[r²SCAN+U and HSE06] Ba2MnTiO6 in R-3m, no. 166: electronic permittivity = 5.31, ionic permittivity = 27.7, refractive index = 2.30, birefringence = 0.147, reflectance below the gap = 0.156, electronic polarisability = 18.4 Å³ per formula unit
[DFT-r2SCAN] GdAg2In in Fm-3m, no. 225: vibrational free energy (50 K) = 15 meV/atom, vibrational free energy (100 K) = 7 meV/atom, vibrational free energy (200 K) = -26 meV/atom, vibrational free energy (298 K) = -70 meV/atom, vibrational free energy (600 K) = -250 meV/atom, vibrational free energy (1000 K) = -549 meV/atom
[DFT-r2SCAN] GaZr3N2 in P63/mmc, no. 194: resistivity at 300 K (a) = 67 μΩ cm, resistivity at 300 K (c) = 69 μΩ cm
[DFT-r2SCAN] Sr2CaRhO6 in P21/c: net moment = 0.00 μB per atom